Simulation summary

Pb₂Zn₂SeTe₃ in Pmmm by PBE → average DOS within approximately ±0.2 eV of the Fermi level 0.294 states/eV per atom
infinite-layer CaCuO₂ by PBE → average DOS within approximately ±0.2 eV of the Fermi level 0.184 states/eV per atom, mean magnitude of the group velocity on the Fermi surface 6.495 10⁵ m/s, Voigt–Reuss–Hill shear modulus 62.13 GPa, E_VRH 159.0 GPa, elastic constant C11 287.4 GPa, elastic constant C12 146.7 GPa
SiAl₂ in P3̄m1 by PBE → average DOS within approximately ±0.2 eV of the Fermi level 0.403 states/eV per atom, mean magnitude of the group velocity on the Fermi surface 13.21 10⁵ m/s
CaIn in Pm3̄m by LAK → average DOS within approximately ±0.2 eV of the Fermi level 0.430 states/eV per atom, mean magnitude of the group velocity on the Fermi surface 9.782 10⁵ m/s
MnAs (manganese arsenide) in P6₃/mmc by r²SCAN → average DOS within approximately ±0.2 eV of the Fermi level 0.460 states/eV per atom, mean magnitude of the group velocity on the Fermi surface 4.826 10⁵ m/s, spin polarization near E_F 2.13 %, maximum local spin moment 3.260 Bohr magnetons; vs experimental value: ordered moment 2.7 μB (NiAs type, powder, for Mn, 293 K, magnetic form factor extrapolated to zero scattering vector, neutron diffraction)
corundum-type titanium(III) oxide, (0001) plane strained biaxially by +1% by WC (remark: doubtful) → average DOS within approximately ±0.2 eV of the Fermi level 0.378 states/eV per atom
LaIrGe in I4₁md, -0.8% [001] uniaxial strain by PBEsol → average DOS within approximately ±0.2 eV of the Fermi level 0.498 states/eV per atom, energy relative to the unstrained structure 0.206 meV per atom, stress along the uniaxial loading direction (positive for tension) -0.847 GPa
MnFe₄Pd₂Ni₃ in P4mm by r²SCAN → average DOS within approximately ±0.2 eV of the Fermi level 0.678 states/eV per atom, spin polarization near E_F -59.14 %, maximum local spin moment 3.819 Bohr magnetons
Lu₆GaAlC₂ in P4/mmm by PBEsol (remark: doubtful) → average DOS within approximately ±0.2 eV of the Fermi level 0.178 states/eV per atom
PdPtSTe in Pmm2 by PBEsol (remark: doubtful) → average DOS within approximately ±0.2 eV of the Fermi level 0.170 states/eV per atom
SiGe in P6₃/mmc by r2SCAN+SOC → average DOS within approximately ±0.2 eV of the Fermi level 0.335 states/eV per atom
Ni₂GeSi in Pmm2, uniaxial ε_[100] = +2.4%, ε_⊥ = 0 by LDA → average DOS within approximately ±0.2 eV of the Fermi level 0.298 states/eV per atom, mean magnitude of the group velocity on the Fermi surface 5.864 10⁵ m/s, energy relative to the unstrained structure 4.610 meV per atom, stress along the uniaxial loading direction (positive for tension) 5.194 GPa